Computed values

Crystal; Space group; System; Theory; Minimum of the magnetic-ion character at the VBM and at the CBM (DMFT, 0 if gapless or if the gap is set by a wide band) [%]
orthorhombic MnFeP; Pnma, #62; double counting: fixed, kelvin: 600; r²SCAN+DMFT at 600 K with a fixed double counting; 0.00
L10 FePd; P4/mmm, #123; double counting: fixed, kelvin: 600; r²SCAN+DMFT at 600 K with a fixed double counting; 0.00